Simulation summary

Crystal, Space group, Case, Theory, Remark, Result, measured
rutile titanium dioxide, P4_2/mnm, -2.4% [001] uniaxial strain, PBE+U, -, calculated lowest direct bandgap 2.188 eV, "unstrained TiO2 (rutile, P42/mnm): smallest direct gap = 3.2 eV"
In3PAs2, P3m1, -, DFT (PBE), -, atomic volume 28.4 Å^3/atom, -
PbTiCSn, P3m1, -, PET-OMat-S (machine-learned potential), -, atomic volume 21.5 Å^3/atom, -
GaInN2, Cm, -, PBE+D4, doubtful: it includes the strain energy of another functional's geometry, relative energy E_rel (reference: P3m1 ordering) -18.84 meV/atom, -
InB6P7, Fmm2, -, PBE+D3(BJ), -, D(E) averaged from about 0.4 eV below to about 0.4 eV above EF 0.075 states/eV per atom, -
Al4PAs3, Pmm2, -, DFT (PBEsol), -, frequency of the lowest Γ-point optical mode (negative values denote imaginary frequencies) 83.95 cm^-1, -
Li2PdIn, F-43m, +1% [111] uniaxial strain, RPBE, -, atomic volume 17.4 Å^3/atom, -
Ti2TaNbW4, P2/m, "+1.5% uniaxial strain along [100], other dimensions held", DFT (PBEsol), -, average nearest-neighbour interatomic distance 2.736 Å; minimum first-shell coordination distance d_min of Ti 2.748 Å; longest Ti bond length in the first coordination shell 2.812 Å, -
LaYN2, P4/mmm, -, DFT (PBEsol), -, atomic volume 16.3 Å^3/atom, -
ZrTiGe2, Pmma, applied [010]–[001] shear of +1.5%, PET-OMat-S (machine-learned potential), -, strain-induced change in total energy 0.192 meV/atom; σ_shear 0.228 GPa, -
RbLuSe2, R-3m, +2.25% shear strain between [11-20] and [1-100], DFT (PBE), -, frequency of the lowest Γ-point optical mode (negative values denote imaginary frequencies) 61.77 cm^-1, -
Ti4Se3Te5, P3m1, -, rev-vdW-DF2, -, theoretical density 5.828 g/cm³; average nearest-neighbour interatomic distance 2.678 Å; a-axis length 3.644 Å; cell length c 26.43 Å; avg. NN distance at the Ti site (6 neighbors) 2.711 Å, -
alpha-tantalum hemicarbide, P-3m1, -1% biaxial strain parallel to (0001), SevenNet-0 (machine-learned potential), -, frequency of the lowest Γ-point optical mode (negative values denote imaginary frequencies) 117.8 cm^-1, -
wurtzite gallium antimonide, P6_3mc, -, PBE+D3(BJ), -, atomic volume 28.7 Å^3/atom, -
SbFeO3, R3c, ferromagnetic order, DFT-LDA, -, spin polarization near EF -59.26 %; max. atomic spin moment ms 1.975 μB, -
Mg2HfZrO6, Fm-3m, -, DFT (PBEsol), -, CBM effective mass 0.24 mₑ, -